We ran transition-state theory on rev-vdW-DF2//r²SCAN+rVV10 on the reaction GeH4 → GeH3* + H* (with the H going to the surface's O, opening one of the surface's Si-O bonds) on methylated amorphous SiO2 with 2.8 Si-CH3/nm² and 1.4 OH/nm² (model of SiOCH) (1.45 nm² supercell, gas pressure 10 Pa) (remark: this method missed its lab check on sticking probabilities; a lower path may exist; one patch of a glass that a learned potential made; the slab may have a lower form; with estimated vibrations) and found that its log10[k(250 °C)/s⁻¹] for the adsorbed precursor state reacting is -14.3. We ran r2SCAN on an O atom (neighbours Zn at 1.87 Å (which has 4 O), Zn at 1.99 Å (5 O), In at 2.02 Å (5 O); 3.66 Å from the defect) at an O vacancy holding one H (charge -1; as H on metal; the missing O was bonded to 1 Ga and 2 Zn; nearest metals Zn at 1.8 Å, Zn at 2.5 Å, Ga at 2.7 Å, Zn at 3.4 Å and Ga at 3.8 Å) in amorphous InGaZnO4 with a low mass density of 5.53 g cm⁻³ (remark: not checked against measurements; a learned potential made the glass; metals trap two of the electrons, and in HSE06 such forms are almost never as stable as charge +1; without the cell's charged background, about 0.2 eV higher per unit of positive charge; with the core hole its sign may differ) and found that its O 1s BE shift (initial state only) vs. mean O BE of the defect-free film is -0.91 eV and its initial-state ΔBE(O 1s) vs. the same atom without the defect is -1.03 eV.